Computed values

Formula; System; Functional; Remark; Nuclear quadrupole coupling constant C_Q of ¹⁷O [MHz]
amorphous InGaZnO4; "O atom (bonded to 4 In; 3.50 Å from the defect) at an O vacancy (charge +2; the missing O was bonded to 1 In and 2 Zn; nearest metals In at 2.2 Å, Zn at 2.4 Å, Zn at 2.5 Å, Ga at 2.7 Å and Ga at 2.8 Å)"; LAK on r2SCAN geometries; "such values missed their lab check; a learned potential made the glass"; 3.70